Calculated properties

At the RPBE level, a C interstitial defect in NbSi2 (P6222) (remark: not checked against measurements) shows a formation energy relative to the most stable C site in the extreme Si-rich limit, where a native defect has zero formation energy of 0.78 eV.
At the rev-vdW-DF2//r2SCAN+rVV10 level, the etch step (*Ge)2(*GeH)Ge(CH3) + HF(g) → (*Ge)2GeF(CH3) + *GeH2 (HF breaking the Ge-Ge dimer bond) on dimerized Ge(100)-(2×1) with one terminal Ge-H bond per dimer atom (1.28 nm² surface cell) (remark: not checked against measurements) shows an E_ads of the reactant (negative if bound) of -0.19 eV and an E_rxn (product minus isolated reactants) of -0.31 eV.
According to RPBE//rev-vdW-DF2, the reaction Ru(acac)2(CO)2* → Ru(acac)2(CO)* + CO* on Ru(10-15) precovered with 5.9 NH per nm² (1.69 nm² cell, acac: acetylacetonate) (remark: the layer rearranges into a higher form than its reference, and a lower one may exist; the search may have missed a lower arrangement of the layer; the barrier may be far too high, as the top wasn't joined to the reactant; no saddle, as the path falls straight to the products; the reactant is unbound in this method, so this means little) has an activation energy along the proposed path, from the adsorbed reactant of 0.89 eV.
At the ωB97M-V/SMD//B3LYP-D4 with no outer waters level, the aqueous reaction [Cr(H2O)6]3+ + C2H4O7P24- ⇄ [Cr(C2H5O7P2)(OH)(H2O)3]- + 2 H2O (ligand, in any protonation state: 1-hydroxyethane-1,1-diphosphonate) (remark: this method missed its lab check; the method's mean absolute error on like measurements is 9.3 log units) shows a log₁₀ K_bind (25 °C) of 51.8 and a standard Gibbs free energy of reaction at 25 °C of -295.8 kJ mol⁻¹.
At the DD-PBE0 on HSE06 geometries level, the F-Zr pair (F(i)–Zr(Si)) in low quartz (SiO2) (charge 0, spin 1/2, about C1 symmetry, nucleus: Si with 4 O at 1.61 Å, 3.32 Å from the atom with the most spin) (remark: the isotropic part lacks core polarization) shows a Fermi-contact hyperfine coupling a for silicon-29 of 1.78 MHz and an axial spin-dipolar term b of the ²⁹Si A-tensor (A∥ = a_iso + 2b) of -0.35 MHz.
According to PBEsol on HSE06 geometries, the Y-C pair (Y(Zr)–C(O)) in ordered Hf0.5Zr0.5O2 (Pc) (polar orthorhombic phase, Hf and Zr in alternate (001) planes, charge +2, spin 1/2, on the O site with 2 Hf and 2 Zr at a mean 2.19 Å, about C1 symmetry, nucleus: Zr with 6 O at 2.06 to 2.19 Å and 1 C at 2.34 Å, 2.34 Å from the atom with the most spin) (remark: the isotropic part lacks core polarization) has an axial hyperfine parameter b of ⁹¹Zr (defined by A∥ = a + 2b) of -5.15 MHz.
According to r²SCAN, the 17 O atoms (those within 4 Å of the defect) at an O vacancy with one H 4.0 Å away (charge -1; as H on metal; the missing O was bonded to 2 Ga and 2 Zn; the metals nearest to the vacant site are Ga at 1.3 Å, Zn at 1.8 Å, Zn at 2.1 Å, Zn at 3.2 Å and Zn at 3.4 Å) in amorphous gallium-zinc oxide (1:1 Ga:Zn) (remark: not checked against measurements; a learned potential made the glass; metals trap two of the electrons; without the cell's charged background, about 0.2 eV higher per unit of positive charge) has a site-averaged initial-state O 1s CLBE shift relative to the same sites without the defect of -0.13 eV.
According to r2SCAN+rVV10, H/Si0.5Ge0.5(100)-p(2×2) (buckled dimers) at 9.8 H nm⁻², from the clean surface (1.23 nm² surface cell) (remark: a rebuilt layer, which a real surface needn't reach; from a provisional projection; one random arrangement of the alloy) has a mean ICOHP of the intact back bonds to Ge, Si before the modification (surface Ge bonded to 1 H of the added atoms) of -4.65 eV and a mean ICOHP of the intact back bonds to Ge, Si after the modification (surface Ge bonded to 1 H of the added atoms) of -5.28 eV.
According to TASK on r2SCAN geometries, O-doped AlP (F-43m, 7.6×10²⁰ cm⁻³, 3.12% of P sites substituted) (ordered neutral dopants, r2SCAN lattice parameters of the pristine host, site symmetry 3m, spin-orbit coupling neglected) (remark: not checked against measurements; other states lie between the host-like edges) has a computed doping-induced band gap change between the host-like band edges of 0.062 eV.
At the rev-vdW-DF2 level, SiHCl3 adsorbed on Si-terminated C54-TiSi2(111) precovered with 13.2 F per nm² (1.36 nm² cell) (remark: the surface itself rearranges; the layer rearranges into a lower form than its reference; the search may have missed a lower arrangement of the layer; may include a further rebuilding of the surface; the layer is metastable) shows a q_Bader(ads) of 0.03 e, a work function change upon adsorption, ΔΦ of 0.05 eV and a maximum harmonic vibrational wavenumber of the adsorbate of 2188 cm-1.
According to r2SCAN ΔSCF on r2SCAN+rVV10 geometries, a surface N atom (bonded to H and 3 Ti, and to Al of the adsorbate; 0.2 Å above the adsorbate-free surface's top heavy atom) beside the adsorbed product of the step N-H* + AlMe3 → N-AlMe2* + CH4 on TiN(111) slab capped by a complete layer of NH in place of the next N plane (surface coverage 1.08 nm⁻²) (remark: its lab check passed, but had no case like this; an idealized termination; the product may have lower forms) has a N 1s binding energy (referenced to the Fermi level, calibrated to one measured line) of 397.15 eV, a N 1s binding energy shift relative to the substrate peak of -0.07 eV, a N 1s initial-state shift vs. the substrate line of -0.72 eV and a final-state (screening) contribution to the N 1s binding energy shift from the substrate line of 0.65 eV.
At the PBEsol ΔSCF on r2SCAN+rVV10 geometries level, an N atom (in C4H13N2Si; bonded to 2 C and Si) of reacted SiH(NMe2)3 (split into C4H13N2Si (on Ga and N) and C2H6N (on Ga)) on bare GaN(10-10) (coverage 1.01 per nm²) (remark: not checked against measurements; other products may be lower) shows a N 1s core-level shift relative to N bonded to 2 C and Si in gas-phase SiH(NMe2)3 of -0.09 eV.
According to HSE06, a Si dangling bond (backed by three Si, a centre of the Pb family) with added SH near the interface of Si(001)/Si4O5N2 system (0.9 angstroms inside the silicon from interface 1) (remark: one site in one model; the site was built around H, so may be tight; a lower structure may be missing; the passivant also bonds to other atoms; not checked against measurements) has a binding energy of SH at the defect relative to a free SH radical (positive if bound), same charge +1 before and after of -0.25 eV.
According to HSE06 on r2SCAN geometries, an O atom (bonded to 2 Ga and 1 Zn; 1.85 Å from the defect) at an O vacancy (charge +2; the missing O was bonded to 2 Ga and 1 Zn; nearest metals Ga at 1.6 Å, Ga at 2.0 Å, Zn at 2.4 Å, Ga at 3.3 Å and Zn at 3.3 Å) in amorphous In-Ga-Zn-O (In:Ga:Zn = 1:3:6) (remark: such values missed their lab check; a learned potential made the glass; includes a lasting rearrangement of the glass) has a C_Q(¹⁷O) of -4.82 MHz.
According to ωB97M-V//ωB97X-D3(BJ), gaseous RhCl4F2 (remark: a species has a lower, rearranged form) has a lowest-energy spin multiplicity of 4.
At the HSE06 level, a Ge vacancy near the interface of HfO2/SiO2 on Si0.75Ge0.25(001) pseudomorphically strained to Si (1.7 Å toward the Si0.75Ge0.25 interior from interface 4, at the lower (001) face of Si0.75Ge0.25 against SiO2, 4 Si neighbour shell) (remark: one site in one model; the defect moves or rebonds away from this site; includes a wider rearrangement of the stack; its rebonding leaves an atom further out short of a bond; not converged with the cell's size; this method missed its lab check) shows a U_eff (q = +1) of -0.81 eV.
At the r²SCAN level, Ga diffusion by exchange with a vacancy in RhAl (Pm-3m) (substitutional on the Al site, paired with V_Al) (remark: not checked against measurements) shows an impurity–vacancy binding energy (positive if attractive) of 0.12 eV.
According to r2SCAN+rVV10, monolayer ZrSSe on monolayer HfSe2, Se-Zr-S from the bottom, in AbC BcA stacking (site order bottom to top, uppercase = anion, coherently strained layers) (remark: not checked against measurements) has a valence band maximum at the Γ point with respect to the top-surface vacuum level of -5.825 eV, a fraction of the VBM probability density in layer 1 from the bottom of 99 %, a fraction of the VBM probability density in layer 2 from the bottom of 1 %, an E_CBM at M w.r.t. the vacuum above the top surface of -5.151 eV, a wavefunction weight on layer 1 from the bottom at the conduction band edge E_c of 10 % and a wavefunction weight on layer 2 from the bottom at the conduction band edge E_c of 90 %.
According to r2SCAN+rVV10 on rescaled r2SCAN geometries, O trapped at a vacancy of Ta in Ta5N6 (P63/mcm) (lowest-energy Ta site, O coordinated by 2 Ta and 4 N) (remark: not checked against measurements; the real crystal is probably full of vacancies, unlike this ideal one; includes the vacancy's move to another kind of site; a site further from the vacancy may bind it more) has a binding energy of interstitial oxygen to the vacancy excluding ZPE (positive for attraction) of -0.20 eV and a trapping energy of interstitial oxygen at the vacancy (positive if trapping is favourable, including r2SCAN zero-point energy) of -0.19 eV.
According to r²SCAN, an In atom (bonded to 6 O; 3.15 Å from the defect) at an O vacancy holding one H (charge -1; as H on metal; the missing O was bonded to 2 In and 1 Ga; nearest metals Ga at 1.5 Å, In at 2.0 Å, In at 2.6 Å, In at 3.2 Å and Ga at 3.2 Å) in amorphous indium-gallium oxide (2:1 In:Ga) (remark: not checked against measurements; a learned potential made the glass; it may ionize in a larger cell; metals trap two of the electrons, and in HSE06 such forms are almost never as stable as charge +1; without the cell's charged background, about 0.2 eV higher per unit of positive charge; with the core hole its sign may differ) has an In 1s binding energy shift in the initial-state approximation, relative to the In mean in the pristine film of 0.35 eV and an initial-state chemical shift of the In 1s XPS binding energy from the same atom's defect-free value of -0.09 eV.
At the r²SCAN level, tetragonal (P42/nmc) HfO2 with La on 6.25% of the cation sites and Nb on 6.25% of the cation sites (clamped to the polar phase's (001) plane at -2% biaxial strain, in its own lowest orientation, one quasi-random Hf28La2Nb2O64 cell) (remark: the same calculation in r2SCAN+rVV10 missed its lab check; the tetragonal cell is distorted, and is tetragonal only on average) shows an energy relative to the polar orthorhombic Pca2_1 film of 13.6 meV per formula unit.
At the rev-vdW-DF2 level, the band of the symmetric C-H stretch of CH3 bonded to C (one mode per cell) at the reacting site after the step N-H* + Si(nPr)(OMe)3 → N-Si(nPr)(OMe)2* + MeOH on (0001) face of beta-Si3N4 carrying 6.0 NH2 sites and 6.0 NH sites per nm² (cell area 1.5 nm²) (remark: such values missed their lab check in r2SCAN+rVV10; the product may have lower forms) shows a wave number (harmonic) of 2922 cm-1.
According to DD-RSH-CAM, Sr incorporated on the In sublattice in InN has a shortest Sr–N separation, defect charge +1 of 2.37 Å, a Sr off-site displacement, q = +1 of 0.15 Å, a shortest Sr–N separation, defect charge 0 of 2.38 Å, a Sr off-site displacement, q = 0 of 0.16 Å, a shortest Sr–N separation, defect charge -1 of 2.37 Å and a Sr off-site displacement, q = -1 of 0.01 Å.
According to PBE0-D3(BJ)/SMD//B3LYP-D4 with 12 explicit outer waters, the aqueous equilibrium [Mn(H2O)6]³⁺ + H3SiO4⁻ ⇌ [Mn(H3SiO4)(H2O)5]²⁺ + H2O (ligand, in any protonation state: silicate) (remark: the same calculation in ωB97M-V/SMD missed its lab check; the method's mean absolute error on like measurements is 3.3 log units) has a log₁₀ K_bind (25 °C) of 12.0.